Calculated properties

We ran DFT-r2SCAN on AgCu4Li5 [Cmmm] and found that its cell volume per atom is 13.7 Å^3/atom.
We ran DFT-PBEsol on Al3BNP3 [Cm] (at 2 GPa) and found that its cell volume per atom is 15.2 Å^3/atom.
We ran OFR2 on CNVW [P3m1] (remark: doubtful: it includes the strain energy of another functional's geometry) and found that its ΔHf is -0.73 eV per atom.
When Al4NbRu5 [P4/mmm] is calculated with DFT-HSE06 (remark: without LO-TO splitting), the top zone-centre optical mode is 375 cm-1.
When AlCaH6Na [F-43m] is calculated with PET-OMAD-S+D3(BJ) (machine-learned potential), the cell volume per atom is 9.3 Å^3/atom.
We ran MACE-MPA-0 (machine-learned potential) on Cd2Si2P3Sb [C2] and found that its lowest zone-center optical phonon frequency (negative if imaginary) is 53.44 cm-1.
We ran HSEsol+SOC on AlCo2Ge2 [P-3m1] and found that its lowest zone-center optical phonon frequency (negative if imaginary) is 163.5 cm-1.
We ran PET-OMAD-S (machine-learned potential) on Hg3Se7Zn4 [I-4m2] and found that its incompressibility is 57 GPa.
When Ge7Si [Cm] (+4.5% shear strain between [100] and [010]) is calculated with DFT-HSE06, the calculated Eg (direct) is 0.711 eV, the energy relative to the unstrained structure is 6.845 meV atom⁻¹ and the τ is 2.159 GPa.
When Mo3WZr2 [R-3m] is calculated with DFT-PBEsol, the cell volume per atom is 17.9 Å^3/atom.
We ran DFT-HSE06 on InMoO4 [Cmmm] and found that its magnetic moment is 0.17 μB per atom.
When AgAuPd2 [P2/m] is calculated with HISS, the cell volume per atom is 16.2 Å^3/atom.
When AlB2-type B2Zr (-2.4% uniaxial strain along [1-100]) is calculated with DFT-r2SCAN, the DOS near EF (about ±0.2 eV) is 0.091 states/eV per atom, the energy relative to the unstrained structure is 10.59 meV atom⁻¹ and the uniaxial normal stress (compression negative) is -14.02 GPa.
When Mg2Si [Fm-3m] (+1.5% shear strain between [001] and [110]) is calculated with HSE12, the calculated energy gap is 0.66 eV. Experiment gives unstrained Mg2Si (antifluorite, Fm-3m) a band gap of 0.77 eV (0 K).
We ran DFT-PBEsol on BrCl4NbRb2Se [I4mm] and found that its directionally averaged hole effective mass (harmonic mean) is 1.718 mₑ, its Hill shear modulus is 6.45 GPa, its E_Hill is 16.55 GPa, its C11 is 25.30 GPa, its C12 is 5.74 GPa and its C13 is 9.01 GPa.
We ran rMGGAC on NaPSr [F-43m] and found that its conduction-band effective mass is 0.83 mₑ.